Simulation summary

r2SCAN run on Sr2Si3 (space group Cmcm), -2.4% biaxial strain in the (001) plane finished: unit-cell edge length a = 4.659 angstrom, unit cell dimension b = 25.07 angstrom, c-axis lattice parameter = 4.093 angstrom, theoretical density = 3.605 g/cm^3, mean NN distance = 2.716 angstrom, smallest first-neighbour distance of silicon = 2.333 angstrom [experiment: unstrained Sr2Si3 (phase not stated): density 3.197 g/cm³ (X-ray)]